Calculations on K₂MoBr₅I (I4mm) with DFT (r2SCAN) yield a ΔE_f of -1.36 eV atom⁻¹. With rMS-RPBEl, we obtain for La₄ScGa₃O₁₂ (P-1) (remark: doubtful: it includes the strain energy of another functional's geometry) a ΔE_f of -2.76 eV atom⁻¹. With optB88-vdW, we obtain for C10H14O4Pt (P-1) (remark: doubtful) an effective mass of electrons of 2.80 m_e. With DFT (r2SCAN), we obtain for Hf4Ni3 (P6/mmm) (on the lattice of Ta4Ni3) an elastic stiffness c33 of 398.1 GPa, an elastic stiffness c44 of 61.94 GPa, a ν (Hill average) of 0.324, a longitudinal sound speed in the polycrystalline material of 4.924 km s⁻¹, a S-wave velocity of the polycrystalline material of 2.515 km s⁻¹ and a Debye temperature from elastic constants of 343.5 K. With DFT (r2SCAN), we obtain for CsLiHgF₆ (P-31m) an average volume per atom of 18.1 A^3/atom. With r2SCAN+D3(BJ), we obtain for C₄H₅N₃O₂ (P1) (under an applied pressure of 6 GPa) a volumetric strain of -18.40 %. With HISS, we obtain for Fe₂RhCo₂NiGa₂ (P-4m2) a computed band gap of 0.00 eV. With PET-MAD-S 1.6 (machine-learned potential), we obtain for BeCd3SeTe3 (Amm2) a G_Hill of 17.28 GPa, a Young's modulus (Voigt–Reuss–Hill average) of 45.79 GPa, a ν (Hill average) of 0.325, a longitudinal sound speed in the polycrystalline material of 3.460 km s⁻¹, a S-wave velocity of the polycrystalline material of 1.762 km s⁻¹ and a Debye temperature from elastic constants of 188.9 K. With WC, we obtain for Sr₂NiTaO₆ (Fm-3m) (remark: doubtful: it includes the strain energy of another functional's geometry) a ΔE_f of -2.64 eV atom⁻¹. With DFT-PBEsol, we obtain for BaMgF₄ (barium magnesium fluoride) (Cmcm) ([010] axis strained by +3%, remaining dimensions unchanged) an effective mass of electrons of 0.51 m_e. Calculations on WC-type ZrSe with DFT (LDA) yield a bulk modulus K of 137 GPa. Calculations on CI₃F₃Ge (C2/m) with SevenNet-l3i5+D3(BJ) (machine-learned potential) yield an average volume per atom of 28.3 A^3/atom. With PBEsol+SOC, we obtain for Sr₂IrGa₂ (C2/m) (remark: doubtful: it includes the strain energy of another functional's geometry) a ΔE_f of -0.45 eV atom⁻¹. Calculations on Ag2CdZn3Ga2S8 (P1) (at 6 GPa) with DFT (r2SCAN) yield an effective mass of electrons of 0.20 m_e. With DFT-PBEsol, we obtain for Pt₂Cu₇ (Immm) a ΔE_f of -0.03 eV atom⁻¹. Calculations on PdPt₄ (C2/m) (under an applied pressure of 4 GPa) with DFT-PBEsol yield an average volume per atom of 14.7 A^3/atom. With CHGNet 0.3.0 (machine-learned potential), we obtain for Ni₃Ga (I4/mmm) an average volume per atom of 11.4 A^3/atom. Calculations on TiSn₃S₆Se₂ (C2) (under an applied pressure of 1.5 GPa) with DFT (r2SCAN) yield an average volume per atom of 23.0 A^3/atom. With DFT-PBEsol, we obtain for Zr₄TaN₄ (I4/m) an average volume per atom of 12.7 A^3/atom. With DFT-PBEsol, we obtain for SrMnAgP (P4/nmm) a minimum optical phonon frequency ω_min at the Γ point (imaginary modes negative) of 34.47 cm-1. With PBEsol+DMFT, we obtain for ZrAl3-type MnPd₃ a largest lasting magnetic moment of any d shell in the paramagnetic regime of 4.119 μB and an instantaneous d-shell moment (maximum over sites) of 4.196 μB. With hybrid DFT (HSE06), we obtain for Ba5SnS6 (C2/m) (-3% biaxial strain in the (100) plane) a maximum distance from Ba to its first-shell neighbors of 3.228 Å and a strain perpendicular to the (100) plane of 2.794 %. Calculations on Ta₄HfW₅ (P4/mmm) with mBEEF yield a ΔE_f of -0.05 eV atom⁻¹. With hybrid DFT (HSE06), we obtain for CaAgAs (P-6m2) a density of states N(E) averaged over approximately E_F ± 0.2 eV of 0.114 states/eV per atom.